DFT results

compound  symmetry  system  functional  remark  result  measured
Ni7Co2Mn3  P2/m  biaxially strained by -0.8% in the (001) plane  MACE-MPA-0 (machine-learned potential)  -  total energy per atom referenced to zero strain 1.698 meV per atom; mean in-plane stress (negative in compression) -3.010 GPa  -
Ga3AlSb4  Cm  -  HSE06@PBE  -  computed smallest valence-to-conduction band gap at the same k-point 0.703 eV  -
zinc-blende AlAs  F-43m  biaxially strained by -0.8% in the (110) plane  GW (G₀W₀@PBEsol)  -  computed bandgap energy 1.89 eV  unstrained AlAs (zincblende, F-43m): band gap 2.13 eV (300 K, indirect)
MgZnSe2  R3m  -  PET-MAD-S 1.6 (machine-learned potential)  without LO-TO splitting  highest optical phonon frequency at Γ 302 cm-1  -